Computed values

BaPdGe in P2₁3, cubic / r2SCAN / r2SCAN resistivity of a square wire of width 8 nm at 300 K: 99.1 μΩ-cm
Ni3InGa2 in P6/mmm / r2SCAN / r2SCAN resistivity of a square wire of width 8 nm at 300 K: 7.7 μΩ-cm
Pt₃Be in P4/mmm, tetragonal / r2SCAN / r2SCAN resistivity of a square wire of width 8 nm at 300 K: 10.7 μΩ-cm
SrF in P4/nmm / r2SCAN / r2SCAN resistivity of a square wire of width 8 nm at 300 K: 20.2 μΩ-cm
LiNiGa₂ in Fm3̄m, cubic / r2SCAN / r2SCAN resistivity of a square wire of width 8 nm at 300 K: 16.4 μΩ-cm
B2 HoZn / r2SCAN / r2SCAN resistivity of a square wire of width 8 nm at 300 K: 58.8 μΩ-cm
Ta₃C₂ in R3̄m, rhombohedral / r2SCAN / r2SCAN resistivity of a square wire of width 8 nm at 300 K: 21.5 μΩ-cm
ScIrSb in F4̄3m, cubic / r2SCAN / r2SCAN resistivity of a square wire of width 8 nm at 300 K: 43.8 μΩ-cm
Y₂BiPo in R3̄m, rhombohedral / r2SCAN / r2SCAN resistivity of a square wire of width 8 nm at 300 K: 55.3 μΩ-cm
Li₂PtAg₂ in R3̄m, rhombohedral / r2SCAN / r2SCAN resistivity of a square wire of width 8 nm at 300 K: 7.3 μΩ-cm
CaMgZn₂Si₂ in P6̄m2, hexagonal / r2SCAN / r2SCAN resistivity of a square wire of width 8 nm at 300 K: 53.6 μΩ-cm
Li₄PdPt₃H₄ in P4/mmm, tetragonal / r2SCAN / r2SCAN resistivity of a square wire of width 8 nm at 300 K: 4.8 μΩ-cm
YbCd₂Sn in P4/mmm, tetragonal / r2SCAN / r2SCAN resistivity of a square wire of width 8 nm at 300 K: 28.9 μΩ-cm
KBaAu₂Sb₂ in P3̄m1, trigonal / r2SCAN / r2SCAN resistivity of a square wire of width 8 nm at 300 K: 29.6 μΩ-cm
SrMg2Zn2 in I4/mmm / r2SCAN / r2SCAN resistivity of a square wire of width 8 nm at 300 K: 18.9 μΩ-cm
YbGaAl in P6₃mc, hexagonal / r2SCAN / r2SCAN resistivity of a square wire of width 8 nm at 300 K: 38.6 μΩ-cm
BaGa₃Sn in I4mm, tetragonal / r2SCAN / r2SCAN resistivity of a square wire of width 8 nm at 300 K: 32.5 μΩ-cm
Li₂Al₅H in R3̄m, rhombohedral / r2SCAN / r2SCAN resistivity of a square wire of width 8 nm at 300 K: 12.7 μΩ-cm
C15 NaPt₂ in Fd3̄m, cubic / r2SCAN / r2SCAN resistivity of a square wire of width 8 nm at 300 K: 29.8 μΩ-cm
CeRhPN in P4/nmm / r2SCAN / r2SCAN resistivity of a square wire of width 8 nm at 300 K: 42.0 μΩ-cm
NaThH₄ in P4/mmm, tetragonal / r2SCAN / r2SCAN resistivity of a square wire of width 8 nm at 300 K: 45.7 μΩ-cm
Zr₂ZnGa₃Al₂ in I4mm, tetragonal / r2SCAN / r2SCAN resistivity of a square wire of width 8 nm at 300 K: 29.4 μΩ-cm
CaGaGe in P63/mmc / r2SCAN / r2SCAN resistivity of a square wire of width 8 nm at 300 K: 99.9 μΩ-cm
Lu2RhPd in Fm-3m / r2SCAN / r2SCAN resistivity of a square wire of width 8 nm at 300 K: 14.1 μΩ-cm
BaPd₅ in P6/mmm, hexagonal / r2SCAN / r2SCAN resistivity of a square wire of width 8 nm at 300 K: 28.6 μΩ-cm
YCu2Si2 in I4/mmm / r2SCAN / r2SCAN resistivity of a square wire of width 8 nm at 300 K: 26.2 μΩ-cm
Ba₃Al₂Ge₂ in Immm, orthorhombic / r2SCAN / r2SCAN resistivity of a square wire of width 8 nm at 300 K: 62.7 μΩ-cm
RbPtAs in P213 / r2SCAN / r2SCAN resistivity of a square wire of width 8 nm at 300 K: 79.2 μΩ-cm
LaHfN₂ in R3̄m, rhombohedral / r2SCAN / r2SCAN resistivity of a square wire of width 8 nm at 300 K: 33.1 μΩ-cm
LiZr₃N₄ in I4/mmm, tetragonal / r2SCAN / r2SCAN resistivity of a square wire of width 8 nm at 300 K: 35.1 μΩ-cm
Li3Sn in Fm-3m / r2SCAN / r2SCAN resistivity of a square wire of width 8 nm at 300 K: 28.3 μΩ-cm
Zr₂CdC in P6₃/mmc, hexagonal / r2SCAN / r2SCAN resistivity of a square wire of width 8 nm at 300 K: 29.8 μΩ-cm